DFT results

* Ge3Hf3Ni2 in Cmcm, orthorhombic: r²SCAN plasma frequency 3.19 eV, Fermi velocity vF (rms) 3.77 ×10⁵ m/s, interconnect figure of merit ρλ 19.5 ×10⁻¹⁶ Ω m², minimum unscreened plasma frequency 2.86 eV, ωp,max 3.43 eV, electrical resistivity times electron mean free path (ρ·λ) for transport along the best axis 16.6 ×10⁻¹⁶ Ω m²
* Sr2BiPdO6 in P21/c: r²SCAN 400–700 nm absorption cross section per volume of a sphere in water in the small-particle limit 18 μm²/μm³, 700–1350 nm absorption cross section per volume of a sphere in water in the small-particle limit 7.8 μm²/μm³